Computed values

* CeMnCl6 in P42nm, U: 5, valence: 4: r2SCAN+U, with Ce⁴⁺ and U = 5 eV position of the lowest unoccupied 4f level (r2SCAN+U) 1.2 eV